Simulation summary

near-interface oxygen vacancy in a-Al2O3/a-InGaZnO4, 1.4 Å into the amorphous Al2O3 from interface 2, total charge +2, reaction: H in the O vacancy + H on a nearby anion → the vacancy + H2 | HISS (remark: one path at one site in one model; the start differs between HSE06 and r2SCAN; not checked against measurements) | energy barrier from the initial state to the transition state: 1.48 eV
regular Ga-O bond near the interface of amorphous SiO2 on β-Ga2O3(010), 1.5 Å into the β-Ga2O3 from interface 1, total charge 0, reaction: Ga-O + H2 → Ga-H + H-O | RPBE (remark: one path at one site in one model; not checked against measurements) | energy barrier from the initial state to the transition state: 1.16 eV | energy of the transition state relative to the final state: 0.83 eV | reaction energy: 0.33 eV